Calculated properties

compound; symmetry; functional; unscreened Drude plasma frequency ħω_p [eV]; minimum unscreened ħω_p over polarizations [eV]; lowest plasmon frequency [eV]; solar absorptance α_s (opaque) [%]; visible light transmission (VLT) through a 10 nm film [%]; spectral width of the hyperbolic regime [eV]
cesium copper selenide Cs3Cu8Se6; C2/m; r2SCAN; 1.44; 0.40; 10.80; 76; 63; 0.35